| compound | system | theory | remark | 0 K thermochemical threshold energy [eV] |
|---|---|---|---|---|
| gas-phase dissociative electron attachment e⁻ + SiI(OMe)3 → Si(OMe)3 + I⁻ | - | B2GP-PLYP-D3(BJ)//ωB97X-D3(BJ) | not checked against measurements | 0.68 |
| gas-phase dissociative electron attachment e⁻ + Si(nPr)(OMe)3 → Si(OMe)3 + nPr⁻ | - | ωB97M-V//ωB97X-D3(BJ) | not checked against measurements | 4.15 |
| dissociative ionization of gas-phase TiI3 by electron impact to give TiI2⁺ + I + 2e⁻ | - | ωB97M-V//ωB97X-D3(BJ) | not checked against measurements; includes a large, rough spin-orbit shift | 10.66 |
| gas-phase DEA channel GeCl2(NH2) + e⁻ → GeCl2 + NH2⁻ | - | ωB97M-V//ωB97X-D3(BJ) | not checked against measurements | 0.90 |
| dissociation of an isolated SnO2 molecule into SnO and O⁻ upon capture of a free electron | - | B2GP-PLYP-D3(BJ)//ωB97X-D3(BJ) | not checked against measurements | 0.96 |
| the gas-phase dissociative electron attachment e⁻ + Ge(NHMe)4 → Ge(NHMe)3⁻ + NHMe | - | PBE0-D3(BJ)//ωB97X-D3(BJ) | not checked against measurements | 1.76 |
| dissociative ionization of gas-phase C5F12 by electron impact to give CF3CF2CF2CF2CF2⁺ + F + 2e⁻ | parent molecule: perfluoropentane | B2GP-PLYP-D3(BJ)//ωB97X-D3(BJ) | this method's mean absolute error is over its lab check's limit | 14.10 |
| the gas-phase dissociative electron attachment e⁻ + IrCp(CNMe) → Ir(CNMe) + Cp⁻ | CNMe: methyl isocyanide | PBE0-D3(BJ)//ωB97X-D3(BJ) | not checked against measurements; a ground state's spin is unsure | 1.44 |
| reaction H2NCH2CH2NH2(g) + e⁻ → NH2CHCH2NH2⁺(g) + H⁻(g) + e⁻ | parent molecule: ethylenediamine | CCSD(T)//ωB97X-D3(BJ) | not checked against measurements | 8.56 |
| process SnBr3(g) + e⁻ → SnBr2(g) + Br⁺(g) + 2e⁻ | - | CCSD(T)//ωB97X-D3(BJ) | not checked against measurements | 13.04 |
| the gas-phase ion-pair formation e⁻ + MoCp → Mo⁺ + Cp⁻ + e⁻ | - | PBE0-D3(BJ)//ωB97X-D3(BJ) | not checked against measurements | 7.67 |
| electron-attachment-induced fragmentation of vapor-phase CFClBr2 into CFBr2⁻ and neutral Cl | - | CCSD(T)//ωB97X-D3(BJ) | not checked against measurements | 0.79 |